At the DFT-PBEsol level, FePd [#194] (-2% biaxial strain in the (0001) plane) shows an electronic density of states near the Fermi level (within about 0.2 eV) of 0.713 states/eV per atom, a mean Fermi speed of 4.211 10⁵ m/s, a spin polarization near EF of -58.98 %, a maximum atom-resolved spin moment of 2.812 Bohr magnetons and an average in-plane stress (tensile positive) of -8.267 GPa. Experimentally, unstrained FePd (CuAu (L1_0) type, ordered, P4/mmm) has an ordered moment of 2.9 μB (for Fe, extrapolated to 0 K, neutron diffraction and magnetization).
At the DFT-PBEsol level, Cu3In2Ni3Sb2 [#25] (-1.2% biaxial strain in the (001) plane) (remark: doubtful: the k-mesh, or the interpolation on it, may be too coarse) shows an electronic density of states near the Fermi level (within about 0.2 eV) of 0.365 states/eV per atom.
At the DFT (LDA) level, CoGePt [#216] shows an electronic density of states near the Fermi level (within about 0.2 eV) of 0.554 states/eV per atom and a mean Fermi speed of 5.134 10⁵ m/s.
At the DFT-PBE level, AlCo2Pb2 [#164] shows an electronic density of states near the Fermi level (within about 0.2 eV) of 0.970 states/eV per atom.
At the DFT-PBEsol level, C5MoTi4 [#166] shows an electronic density of states near the Fermi level (within about 0.2 eV) of 0.259 states/eV per atom.
According to AM05, CGeSn2 [#156] (-1% uniaxial strain along [0001]) has an electronic density of states near the Fermi level (within about 0.2 eV) of 0.175 states/eV per atom, a mean Fermi speed of 3.884 10⁵ m/s, an E(ε) − E(0) of 0.967 meV per atom and a uniaxial stress (tension positive) of -1.446 GPa.
According to LAK, H2NbS6Ta [#146] has an electronic density of states near the Fermi level (within about 0.2 eV) of 0.179 states/eV per atom.
According to DFT-PBEsol, VZn3 [#221] (-4.5% biaxial strain in the (001) plane) has an electronic density of states near the Fermi level (within about 0.2 eV) of 0.491 states/eV per atom and a mean Fermi speed of 3.589 10⁵ m/s.
At the DFT-PBEsol level, CoCu5Ni4 [#187] (-1.5% biaxial strain in the (0001) plane) (remark: doubtful) shows an electronic density of states near the Fermi level (within about 0.2 eV) of 1.101 states/eV per atom, an E(ε) − E(0) of 8.092 meV per atom and an average in-plane stress (tensile positive) of -7.292 GPa.
At the DFT-PBEsol level, ordered Pt2Ge1.5Si1.5 [#187] (+1% uniaxial strain along [11-20]) shows an electronic density of states near the Fermi level (within about 0.2 eV) of 0.355 states/eV per atom.
At the DFT-r2SCAN level, Al2W [#225] (on the lattice of TaAl2) (remark: doubtful) shows an electronic density of states near the Fermi level (within about 0.2 eV) of 1.055 states/eV per atom.
According to DFT-PBEsol, a 2D sheet of S6Sn2V (+1% biaxial strain in its plane) (remark: doubtful) has an electronic density of states near the Fermi level (within about 0.2 eV) of 0.427 states/eV per atom, an E(ε) − E(0) of 1.978 meV per atom and an average in-plane stress σ2D (+ tensile, − compressive) of 0.853 N/m.